DFT-r2SCAN predicts that an O atom (of a hydroxyl; neighbours In at 2.17 Å (which has 5 O), In at 2.28 Å (6 O); H at 0.970 Å; 0.97 Å from the defect) at interstitial H (charge -1; as a hydroxyl; nearest metals In at 2.6 Å, Ga at 2.7 Å, In at 2.8 Å, Ga at 2.8 Å and In at 2.8 Å) in In-Ga-Zn oxide (amorphous, 2:2:1 metal atomic ratio) (remark: such values missed their lab check; a learned potential made the glass; metals trap two of the electrons, and in HSE06 such forms are almost never as stable as charge +1; includes a lasting rearrangement of the glass; the sign means little, as η is near 1) has a ¹⁷O NMR quadrupolar coupling parameter C_Q of -6.60 MHz and an EFG asymmetry parameter η of 0.90.

HSE06 ΔSCF on r2SCAN+rVV10 geometries predicts that an O atom (in C3H7O; bonded to C, and to Hf of the surface; accepting an H bond from O) of reacted iPrOH (split into C3H7O (on Hf) and H (on O)) on bare monoclinic HfO2(001) (coverage 0.95 per nm²) (remark: its lab check passed, but had no case like this; the surface is metastable, as it has a lower form; other products may be lower) has a BE(O 1s) relative to E_vac of the surface prior to adsorption (single-line experimental calibration) of 536.60 eV and an O 1s relative binding energy (substrate line set to zero) of 0.56 eV.

optB88-vdW on rev-vdW-DF2 geometries gives an ordered monolayer of the thiol C11H24S (R-SH → RS* + ½ H2, R = undecyl) on bare (110)-oriented RuAl surface (2-molecule cell, 3.19 molecules/nm²) (remark: this kind of calculation missed its lab check; r2SCAN+rVV10's magnetism here may be an artefact; such changes were mostly too negative; noisy by about 0.05 eV) a work function shift ΔΦ on coating of -1.01 eV.

r2SCAN+rVV10 gives the reaction H2O → OH* + H* (dissociative adsorption) on Ta(110) clean surface (1.23 nm² supercell) a TS bond length of the H–O bond that is cleaved of 1.09 Å and a lower limit of the transition-state imaginary frequency of 480 1/cm.

r2SCAN with HSE06 band edges gives interstitial F in GaAl3P4 in P-43m (an ordered alloy, with the pure elements as reservoirs) (remark: a lower state may be missing; not checked against measurements) a defect formation enthalpy with the Fermi energy at midgap of -2.57 eV and a defect charge state q (EF at midgap) of -1 e.

r2SCAN+rVV10 predicts that the reaction W-O + H2 → W-H + H-O of one molecule with one W-O bond in a-WO3 (at a typical 1.69 Å W–O bond, attacked W bonded to 5 O, leaving O bonded to 1 W) (remark: a learned potential made the glass; its cells are open ones, with large voids; reducing the cations instead may be far more favourable; the attacked bond doesn't fully break) has a calculated gamma-point energy gap of the simulation cell at the TS geometry of 1.91 eV and a calculated HOMO–LUMO gap of the product cell at Γ of 2.03 eV.

DD-PBE0 on HSE06 geometries gives the S_N–V_Al center in wurtzite AlN (charge +1, spin 3/2, about Cs symmetry, nucleus: S with 3 Al at 2.26 to 2.30 Å, part of the defect, 2.93 Å from the atom with the most spin) (remark: the ground state is unsure; the isotropic part lacks core polarization) an isotropic component of the sulfur-33 hyperfine interaction of 33.2 MHz and a dipolar part T of the ³³S hyperfine tensor (A∥ = A_iso + 2T) of 3.49 MHz.

PBEsol on rescaled r2SCAN geometries predicts that a free-standing 4.1 nm thick (001) film of TaAs in I41md (28 atomic layers, unlike faces with the top one Ta-terminated, 300 K, current along the more conductive in-plane <100> axis) (remark: not checked against measurements; the relaxation wasn't fully converged) has a G_ball/W (ΔEF = -0.2 eV) of 15.5 G₀/nm, a G_ball/W (ΔEF = -0.1 eV) of 14.0 G₀/nm, a G_ball/W (ΔEF = +0.1 eV) of 7.41 G₀/nm and a G_ball/W (ΔEF = +0.2 eV) of 7.34 G₀/nm.

DFT-HSE06 predicts that a Si dangling bond (backed by three Si, a centre of the Pb family) with added F near the interface of Si(110)/SiO2/HfO2 system (0.6 Å into the silicon from its lower (110) interface with SiO2 (interface 4)) (remark: one site in one model; shallow levels aren't counted; a lower structure may be missing) has a charge state of lowest formation energy over the whole Si band gap of 0.00 e.

DFT-r2SCAN predicts that vacancy-mediated migration of osmium in NiSi in Pnma (substitutional on the Ni site, paired with a Ni vacancy, b < a < c setting) has a QTAIM charge of Os in the ground-state configuration of -1.65 e, a magnetic moment of the osmium atom in the minimum-energy configuration of 0 Bohr magnetons, a defect relaxation volume in the ground state of 1.8 Å³, a d_min(Os-Si) in the lowest-energy configuration of 2.33 Å and a d_min(Os-Ni) in the lowest-energy configuration of 2.67 Å.

rev-vdW-DF2 gives the transition state for diffusion of P into the Ru(10-10) surface (1.4 P atoms/nm², between its most stable site on the surface and that 2.15 to 4.3 Å deep) (remark: the saddle leads to a state with a displaced host atom) a P vibrational frequency (lower of two transverse modes, frozen lattice) of 390 1/cm and an upper transverse-mode frequency of phosphorus in the rigid-lattice approximation of 438 1/cm.

PBEsol on HSE06 geometries gives K on Ga's site in wurtzite GaN in P63mc (charge 0, spin 1, about Cs symmetry, nucleus: Ga with 4 N at 1.92 to 1.94 Å, 1.94 Å from the atom with the most spin, mean of 2 alike) (remark: the isotropic part lacks core polarization) an isotropic hf interaction constant a of ⁶⁹Ga of -33.3 MHz and a b(⁶⁹Ga) (axial hf term, A∥ = a + 2b) of -0.57 MHz.

PBEsol ΔSCF on r2SCAN+rVV10 geometries predicts that an N atom (bonded to 2 H and C, and to Cu of the surface) of intact adsorbed aniline on Cu2O(111) (clean surface) (θ = 0.81 nm⁻²) (remark: not checked against measurements; another termination may be more stable; the surface is metastable, as it has a lower form; includes a rearrangement of the slab) has a N 1s BE shift (ref. N bonded to 2 H and C in PhNH2 gas) of 0.82 eV.

ωB97M-V/SMD//B3LYP-D4 predicts that the third transition state in the aqueous cleavage of the Si-Sb bond of SiH2(OH)-SbH2 (a cluster model of antimony-doped silicon) by HF2⁻ with NH4⁺ (3 further explicit waters, etchant at 1 mol/L, its parts already together, associative path; at this point: H transfer) has a partial charge on the central Si from IAO population analysis of 1.45 e and a net atomic charge of the leaving Sb from IAO population analysis of -0.18 e.

DFT-r2SCAN gives an In atom (bonded to 4 O; 2.99 Å from the defect) at interstitial H (charge -1; as H on metal; nearest metals Ga at 1.6 Å, Ga at 2.0 Å, Ga at 2.9 Å, In at 3.0 Å and Zn at 3.3 Å) in In-Ga-Zn oxide (amorphous, 1:3:6 metal atomic ratio) (remark: not checked against measurements; a learned potential made the glass; usually not the lowest form at this charge; without the cell's charged background, about 0.2 eV higher per unit of positive charge; with the core hole its sign may differ) an In 1s binding energy shift in the initial-state approximation, relative to the In mean in the pristine film of 0.40 eV and an initial-state In 1s core-level binding energy shift relative to the same atom in the defect-free structure of 0.11 eV.

DFT-r2SCAN gives an O atom (neighbours Zn at 1.89 Å (which has 4 O), Zn at 1.90 Å (4 O), In at 2.19 Å (5 O); 3.12 Å from the defect) at an O vacancy (charge 0; the missing O was bonded to 2 In and 2 Zn; nearest metals Zn at 1.5 Å, Zn at 1.6 Å, In at 2.3 Å, In at 2.6 Å and Zn at 2.9 Å) in a-In-Zn-O (cation ratio In:Zn = 1:2) (remark: such values missed their lab check; a learned potential made the glass) a ¹⁷O NMR quadrupolar coupling parameter C_Q of 3.84 MHz and an EFG asymmetry parameter η of 0.04.